First-principles data

Formula & Symmetry & System & Theory & Remark & Result \\
\hline
rhombohedral Lu1 V1 & No. 166 & - & PBEsol & not the ground state & theoretical band gap 0.0 eV \\
orthorhombic Al1 As3 Ga1 In2 Sb1 & No. 25 & +2% uniaxial strain along [010] & PBEsol & - & lattice constant a 4.238 Å; lattice constant b 8.623 Å; lattice constant c 5.910 Å; density 5.174 g/cm³; mean distance to the nearest neighbour 2.552 Å; shortest distance from Sb to its first shell of neighbours 2.613 Å \\
hexagonal Ag1 Mg14 Sb1 & No. 187 & +1% uniaxial strain along [0001] & r2SCAN & - & volume 22 Å³ per atom \\
SnS2 & - & sheet, +0.75% biaxial strain in its plane & PBE+D3(BJ) & - & electron affinity 5.2 eV \\